Simulation summary

With TASK, we obtain for interstitial-type Ga defect near the boundary of non-crystalline Al2O3 on non-crystalline InGa3Zn2O8 (1.8 Å into amorphous InGa3Zn2O8 from interface 1, bonded to 4 O at charge +3 and to 3 O + 1 Zn at charge +1) (remark: one site in one model; the glass itself may hold the carrier; includes a wider rearrangement of the stack; not converged with the cell's size; an unsure charge correction; its depth differs with its charge; the same calculation in HSE06 missed its lab check) a defect level (+3/+1) above E_V of a-InGa3Zn2O8 of 1.97 eV. Calculations on substitutional gallium (Ga_Hf) near the interface in an amorphous HfO2-on-InGa3Zn2O8 stack, both layers amorphous (6.1 Å from interface 1 in a-HfO2, coordinated by 7 O) with hybrid DFT (HSE06) (remark: one site in one model; a metastable level; this method missed its lab check) yield a defect level (0/-1) above E_V of a-InGa3Zn2O8 of 1.43 eV, a trap depth below the conduction band of amorphous InGa3Zn2O8, 0/-1 transition of 1.43 eV, a defect level (0/-1) above E_V of a-HfO2 of 0.91 eV and a trap depth below the conduction band of amorphous HfO2, 0/-1 transition of 4.64 eV.